Formula; Space group; System; Theory; Computed maximum bandgap in the neighbourhood of the Fermi energy [eV]; Computed E_gap (HOMO-LUMO) [eV]
ordered In₀.₂₅Al₀.₇₅P; R3m; thallium dopant on an indium site, 1-in-4 replacement; DD-r2SCANH; 1.964; 1.964